DFT results

ScHf₄In₅ in P4/mmm; DFT-r2SCAN; In 5p PDOS per atom integrated over occupied states 2.3; DOS-weighted average of E − E_F over occupied In 5p states -3.06 eV
MgVGe in P4/nmm; DFT-r2SCAN; V 3d PDOS per atom integrated over occupied states 4.0; DOS-weighted average of E − E_F over occupied V 3d states -1.62 eV; Ge 4s PDOS per atom integrated over occupied states 1.6; DOS-weighted average of E − E_F over occupied Ge 4s states -8.94 eV; Ge 4p PDOS per atom integrated over occupied states 3.8; DOS-weighted average of E − E_F over occupied Ge 4p states -2.84 eV
Ca2Pd7InP3 in I-4m2; DFT-r2SCAN; P 3p PDOS per atom integrated over occupied states 4.0; DOS-weighted average of E − E_F over occupied P 3p states -4.01 eV
AgNb2PS10 in C2/c; r2SCAN+rVV10; Ag 4d PDOS per atom integrated over occupied states 9.9; occupied Ag 4d band center relative to the valence band maximum -3.39 eV; Nb 4d PDOS per atom integrated over occupied states 4.0; occupied Nb 4d band center relative to the valence band maximum -3.16 eV; P 3p PDOS per atom integrated over occupied states 2.8; S 3p PDOS per atom integrated over occupied states 4.3
PbMgZnF₆ in P3̄1c; DFT-r2SCAN; Pb 6s PDOS per atom integrated over occupied states 1.9; occupied Pb 6s band center relative to the valence band maximum -4.40 eV; Pb 6p PDOS per atom integrated over occupied states 0.6; occupied Pb 6p band center relative to the valence band maximum -3.59 eV; Zn 3d PDOS per atom integrated over occupied states 10; occupied Zn 3d band center relative to the valence band maximum -3.34 eV
Cr₂VTe₄ in C2/m; DFT-r2SCAN; Cr 3d PDOS per atom integrated over occupied states 4.8; DOS-weighted average of E − E_F over occupied Cr 3d states -2.40 eV; V 3d PDOS per atom integrated over occupied states 3.9; DOS-weighted average of E − E_F over occupied V 3d states -1.49 eV; Te 5s PDOS per atom integrated over occupied states 1.8; DOS-weighted average of E − E_F over occupied Te 5s states -11.54 eV
Fe₂TiGa in Fm3̄m; DFT-r2SCAN; Ga 4p PDOS per atom integrated over occupied states 2.9; DOS-weighted average of E − E_F over occupied Ga 4p states -3.35 eV
TiIrBi in F-43m; DFT-r2SCAN; Bi 6p PDOS per atom integrated over occupied states 3.5; occupied Bi 6p band center relative to the valence band maximum -3.61 eV
Ba2Mg2Pd in C2/c; DFT-r2SCAN; Ba 5p PDOS per atom integrated over occupied states 6.0; DOS-weighted average of E − E_F over occupied Ba 5p states -14.31 eV; Pd 4d PDOS per atom integrated over occupied states 9.7; DOS-weighted average of E − E_F over occupied Pd 4d states -2.89 eV
Zr₆InAl in Pm3̄; DFT-r2SCAN; Zr 4d PDOS per atom integrated over occupied states 3.1; DOS-weighted average of E − E_F over occupied Zr 4d states -1.47 eV; In 5s PDOS per atom integrated over occupied states 1.1; DOS-weighted average of E − E_F over occupied In 5s states -6.39 eV; In 5p PDOS per atom integrated over occupied states 2.5; DOS-weighted average of E − E_F over occupied In 5p states -2.33 eV
La₂TiRh₄Si₃ in P4̄m2; DFT-r2SCAN; Rh 4d PDOS per atom integrated over occupied states 8.3; DOS-weighted average of E − E_F over occupied Rh 4d states -3.13 eV; Si 3p PDOS per atom integrated over occupied states 2.8; DOS-weighted average of E − E_F over occupied Si 3p states -3.48 eV
LaAg₂PuO₂Se₂ in P4mm; DFT-r2SCAN; Ag 4d PDOS per atom integrated over occupied states 9.8; occupied Ag 4d band center relative to the valence band maximum -4.72 eV; La 5d PDOS per atom integrated over occupied states 1.3; occupied La 5d band center relative to the valence band maximum -4.37 eV; La 4f PDOS per atom integrated over occupied states 0.2; occupied La 4f band center relative to the valence band maximum -3.41 eV